Ag1 Ga1 Se4 Zn2 [I4̄2m] by a fit to the RPA's screening (on r²SCAN's bands) -> screening wave vector 1.21 Å⁻¹
(001) Dy2 Hf1 S5 surface [Pnma] by r²SCAN -> specific surface energy 0.5 J m-2